DFT results

Sr2ZrPd3As4 in P-4m2 / DFT-r2SCAN / real part of the dielectric constant at a wavelength of 633 nm: 4.7 / imaginary part of the relative permittivity at 633 nm: 12
RbTaWO6 in Imma / r2SCAN shifted to the HSE06 gap / refractive index at 589 nm for light polarized along a: 2.17 / refractive index nb at 589 nm: 2.18 / refractive index along the c axis at 589 nm: 2.18
Rb2Pu2Br7 in Cmmm / DFT-HSE06 / calculated VBM–CBM gap: 0.00 eV
Au5Al in Cmmm / DFT-r2SCAN / reflectance at 450 nm: 53 % / reflectance at 550 nm: 60 % / reflectance at 633 nm: 68 % / reflectance at 650 nm: 73 %
VNi4Ru in Cmcm / DFT-r2SCAN / mean atoms-in-molecules (AIM) basin volume for V: 9.1 Å³ / mean atoms-in-molecules (AIM) basin volume for Ni: 11.0 Å³ / mean atoms-in-molecules (AIM) basin volume for Ru: 14.5 Å³
Ba2AcPuO6 in P21/c / DFT-r2SCAN / nearest-neighbour bond length d(Pu–O): 2.14 angstrom / nearest-neighbour bond length d(Ac–O): 2.47 angstrom / nearest-neighbour bond length d(Ba–O): 2.67 angstrom
Rb2GaNpCl6 in P-1 / r2SCAN+rVV10 / distance to the convex hull: 116 meV/atom / cohesion energy: 3.80 eV per atom / ρ: 3.55 g/cc / heat of formation with spin-orbit effects included: -2.031 eV per atom
Ag3In5 in P63/mcm / DFT-r2SCAN / mean atoms-in-molecules (AIM) basin volume for Ag: 21.4 Å³ / mean atoms-in-molecules (AIM) basin volume for In: 23.3 Å³
Sc2VRu3 in Cmmm / DFT-r2SCAN / volume per atom: 15.2 Å³/atom
CoPd5Pt6 in Immm / DFT-r2SCAN / DOS(EF): 1.15 per eV per atom
La4Cu3Zn in Pmm2 / DFT-r2SCAN / volume per atom: 25.2 Å³/atom
C5H13Cl3N2Zn in P21 / r2SCAN+rVV10 / shear modulus: 5.5 GPa / Young's modulus: 14.8 GPa / ν: 0.34 / ρ: 1.78 g/cc / B: 14.6 GPa / universal elastic anisotropy index: 2.2